{"compound": "H diffusion along the coincidence interface of Ru(0001) with Ti(0001)", "system": "16:13 coincidence cell, rotation angle 13.9°, Ti strained by 2.2% and 2.2%", "method": "RPBE", "remark": "the same calculation in r2SCAN missed its lab check; an idealized interface; metastable, as the host can rebuild around the defect; the defect probably lies lower away from the interface", "segregation energy relative to the most stable site in bulk Ru (negative = favourable) [eV]": -0.50}
{"compound": "silicon diffusion along the (11-23)[1-100] symmetric tilt grain boundary in hexagonal close-packed ruthenium", "method": "RPBE", "remark": "the same calculation in r2SCAN missed its lab check", "segregation energy relative to the most stable site in bulk Ru (negative = favourable) [eV]": -0.97}
{"compound": "Co diffusion along the coincidence interface of Ru(0001) with β-Si3N4(0001)", "system": "matched at 25:3 surface cells, rotated by 30°, Si3N4 strained by 2.6% and 2.6%", "method": "DFT-r2SCAN", "remark": "this method missed its lab check; an idealized interface", "segregation energy relative to the most stable site in bulk Ru (negative = favourable) [eV]": -0.69}
{"compound": "W diffusion along the coincidence interface of Ru(0001) with Ta-terminated WC-type TaN(0001)", "system": "matched at 16:13 surface cells, rotated by 13.9°, TaN strained by 2.2% and 2.2%", "method": "RPBE", "remark": "the same calculation in r2SCAN missed its lab check; an idealized interface; metastable, as the host can rebuild around the defect", "segregation energy relative to the most stable site in bulk Ru (negative = favourable) [eV]": -0.12}
{"compound": "Co diffusion along the coincidence interface of Ru(0001) with Ti-terminated TiN(111)", "system": "16:13 coincidence cell, rotation angle 13.9°, TiN strained by 0.3% and 0.3%", "method": "DFT-r2SCAN", "remark": "this method missed its lab check; an idealized interface", "segregation energy relative to the most stable site in bulk Ru (negative = favourable) [eV]": -0.45}